Crystal, Symmetry, Case, Theory, Remark, Result
clean (110) facet of Mo, -, "reaction MoCl5 → MoCl4* + Cl* at a full inhibitor layer of benzenethiol (bound by PhSH → C6H5* + S* + ½ H2; 2.0 per nm²), less one molecule per cell,, lateral cell area 1.54 nm², under 10 Pa of gas", transition-state theory on rev-vdW-DF2//r2SCAN+rVV10, "not checked against measurements; from a constrained structure, not a true saddle; other bonds change too; with estimated vibrations", log10(k_rev/s⁻¹) at 400 °C 9.9
reaction of S(O)2(OH)(OOH) with GeH2(GeH3)2 in water to give H2SO4 and GeH(OH)(GeH3)2, -, "undissociated solutes at 1 mol L⁻¹ in pure water, no explicit solvent molecules", ωB97M-V/C-PCM//B3LYP-D4, checked against only a few measurements, G(products) − G(reactants) at 25 °C -363.7 kJ/mol
rutile SnO2, P42/mnm, "Si on Sn's site, charge +1, spin 1/2, about C2v symmetry, nucleus: Sn with 6 O at 2.05 to 2.14 Å, 4.13 Å from the atom with the most spin, mean of 4 alike", r2SCAN on HSE06 geometries, -, ∫(ρ↑ − ρ↓) dV over the atom's Voronoi cell -0.001 electrons
substitutional Hf atom in the top layer of Ir(111), -, -, RPBE on rescaled rev-vdW-DF2 geometries, the same calculation in rev-vdW-DF2 missed its lab check on pure metals, formation energy of substitutional Hf on the Ir site (referenced to the elemental solids) -2.65 eV; segregation energy E_seg with respect to the same type of site at a depth of 4.4 Å (negative if this site is favoured) -0.30 eV
N on S's site in free-standing monolayer SnS (puckered), -, -, r2SCAN+rVV10, not checked against measurements, "E_f(q=0), references N2 gas and α-S 2.55 eV"
B on the Si site at the (101) twin boundary in MnP-type NiSi, -, area per solute atom of 1.01 nm², PBEsol, not checked against measurements; the fracture surfaces are metastable, "Rice-Wang change in work of separation per solute atom, solute at its most stable site on either fracture surface (negative if embrittling) -0.58 eV"
"SiH3I adsorbate on NiSi2(111), Si-terminated", -, -, optB88-vdW//rev-vdW-DF2, the same calculation in rev-vdW-DF2 missed its lab check, "chemisorption or physisorption energy (negative if bound) -0.46 eV; reaction energy to form it from the gases SiH4, HI and H2 -1.13 eV"
NH3* on Si-terminated C54-TiSi2(111), -, -, rev-vdW-DF2, this method missed its lab check, chemisorption or physisorption energy (negative if bound) -0.69 eV
4H-SiC (P63mc) with Sb on 1.56% of the Si sites (7.6×10²⁰ cm⁻³), -, "periodic array of neutral dopants, site beside 4 C (hexagonal), at the undoped r2SCAN lattice, site symmetry 3m, no spin-orbit coupling", LAK on r2SCAN geometries, "not checked against measurements; another form is close in energy, and other methods may prefer it", free-electron-to-donor ratio n/ND 1
gaseous InCpMe, -, name: (cyclopentadienyl)(methyl)indium, ωB97M-V//ωB97X-D3(BJ), -, E(cation//cation) − E(cation//neutral) -0.92 eV; anion energy change on relaxation from the neutral geometry (with rearrangement) -0.72 eV
SiH2Me2 adsorbed on bare Cu(111), -, "molecular adsorption, coverage 1.14 nm⁻²", rev-vdW-DF2, -, shortest adsorbate–surface H–Cu distance 1.63 Å
La-substituted wurtzite Al0.67Sc0.33N (8.33% cation-site substitution), -, "(0001) film, +2% biaxial strain, one Al28Sc16La4N48 SQS", r2SCAN+rVV10, this method missed its lab check, thickness coupling coefficient kt² 24.8 %